First-principles data

Calculations on a thin film exposing the (110) face of Ta₅Mo₄Co (~9 Å thick, outermost Co replaced by Ni) with r²SCAN yield a work function Φ of 4.72 eV. Calculations on the Mg₂Ir₂Al(100) surface (space group No. 71) (d_slab = 7.8 Å) with r²SCAN yield a work function Φ of 4.28 eV. Calculations on a (11-20) film of AgZnGa (about 9 Å thick, with Cu for the outermost Ag) with GGA-PBEsol yield a work function Φ of 4.37 eV. Calculations on the (11-20) surface of Co2NiCu3 (space group P3m1) (7.4 Å film) with SCAN+rVV10 yield a work function Φ of 4.48 eV. Calculations on an isolated sheet of Ti₂VSe₆ (space group No. 12) (N = 2 layers) with HSE06+D3(BJ) (remark: doubtful) yield a work function Φ of 6.03 eV. With HSE, we obtain for the AgCu₃(001) surface (space group No. 74) (d_slab = 14.7 Å) a work function Φ of 4.39 eV. With HSE, we obtain for the Mo₈Cr(100) surface (space group No. 139) (d_slab = 9.3 Å) a work function Φ of 3.94 eV. Calculations on the Au₄Si(100) surface (space group No. 20) (d_slab = 11.7 Å) with LDA yield a work function Φ of 4.75 eV. Calculations on an isolated sheet of NbSn₂S₆ with HSE yield a work function Φ of 6.12 eV. Calculations on the (100) surface of LaRuFeSi2 (space group I-4m2) (4.1 Å film) with vdW-DF-cx yield a work function Φ of 4.14 eV. Calculations on the Cu₂AlTeSe₂(100) surface (space group No. 36) (d_slab = 17.7 Å) with vdW-DF2 yield a work function Φ of 5.55 eV. With LDA, we obtain for the (0001) surface of Ni3Sn-type La3Al (space group P63/mmc) (8.1 Å film) a work function Φ of 3.44 eV.